Calculated properties

- monolayer MoTe2 with an adsorbed Al_4 cluster, no reaction with the surface: rev-vdW-DF2 (remark: the same calculation in r2SCAN+rVV10 missed its lab check) energy of the heaped or upright form less the flat-lying form 0.64 eV
- amorphous In-Ga oxide (In:Ga = 1:1), Ga atom (bonded to 5 O; 3.43 Å from the defect) at interstitial H (charge -1; as a hydroxyl; nearest metals Ga at 2.4 Å, In at 2.5 Å, In at 2.6 Å, Ga at 3.1 Å and In at 3.2 Å): r2SCAN meta-GGA (remark: not checked against measurements; a learned potential made the glass; metals trap two of the electrons, and in HSE06 such forms are almost never as stable as charge +1; includes a lasting rearrangement of the glass; without the cell's charged background, about 0.2 eV higher per unit of positive charge; with the core hole its sign may differ) initial-state Ga 1s binding-energy shift (relative to its element's mean in the defect-free film) -0.05 eV, initial-state Ga 1s binding-energy shift (relative to the same atom without the defect) -0.16 eV
- cubic diamond (carbon), Al(C)-H(i) complex, μ_tot(q = -1) = 1 μB, μ_tot(q = -2) = 0 μB: HSE06 hybrid DFT (remark: the pair isn't bound at some charges) mass-weighted displacement ΔQ between the charge states (-1/-2) 0.54 amu^½ Å, largest displacement of an atom between the charge states (-1/-2) 0.16 Å
- monoclinic zirconia in P21/c, no. 14, Os(Zr), charge +1, spin 3/2, about C1 symmetry, nucleus: O with 1 Os at 1.94 Å and 2 Zr at 2.23 to 2.25 Å, 1.94 Å from the atom with the most spin: r2SCAN on HSE06 geometries (remark: in a test radical the isotropic part was over 25% off the all-electron value) isotropic ¹⁷O hyperfine coupling a -8.02 MHz, axial ¹⁷O hyperfine coupling b (A∥ = a + 2b) 4.91 MHz